Computed values

Compound; Symmetry; Functional; Remark; N(E) within ~0.4 eV of EF [states/eV per atom]
L10 NiCu; P4/mmm; DFT (LDA); doubtful: the average over energy may be far from the value at the Fermi level itself, and can even change the other way; 1.070